Computed values

According to r2SCAN meta-GGA, B20-structured CoSi(001) / TiN(111) (N-terminated) coincidence interface containing interstitial O (areal solute density 1/1.15 nm⁻², commensurate 6:15 surface cells, θ = 0°, ε(TiN) = 1.5%, -2.4%) (remark: not checked against measurements; an idealized interface, with no sites tried inside the TiN; may not be fully relaxed; the host has moments that may be an artifact; the interface was relaxed in a higher electronic state) has an E_seg^FS, interstitial solute from bulk CoSi to the CoSi fracture surface (negative = bound) of -4.05 eV.